Computed values

With DD-r²SCAN, we obtain for Cu on Hf's site in HfZrO4 (Pc) (net spin 3 μB at charge +2 and 4 μB at charge +1, in a metastable form at charge +1) (remark: the same atoms are lower as another defect; one charge is never the lowest (negative U)) a (+2/+1) CTL above the VBM of 1.15 eV and a (+2/+1) CTL below the CBM of 5.18 eV.

With DD-r²SCAN, we obtain for Si on Al's site next to interstitial N in wurtzite AlN (P63mc) (in its lowest form at each charge) (remark: the pair may not be bound; not checked against measurements) a (+2/+1) CTL above the VBM of 1.81 eV, a pressure coefficient of the (+2/+1) transition level relative to the valence band maximum of -12 meV/GPa and a rate of change with pressure of E$_C$ − E$_T$ for the (+2/+1) level of 56 meV/GPa.